First-principles data

Pt9 Sc2 Ti1 (space group #123) by LAK => density of states within about 0.4 eV of the Fermi level 0.495 states/eV per atom
Au1 Ti4 Zn1 (space group #123), substitutional Zr impurity at the Ti site (next to 8 Ti and 4 Zn), sublattice concentration 1/16 by N12 => density of states within about 0.4 eV of the Fermi level 0.857 states/eV per atom